Simulation summary

Crystal  Space group  Theory  Net magnetic moment [μB/atom]
Ca3ZnZr2Ti2O12  P42/n  DFT-r2SCAN  0.00
Ga$_3$InO$_6$  P$\bar{1}$  DFT-r2SCAN  0.00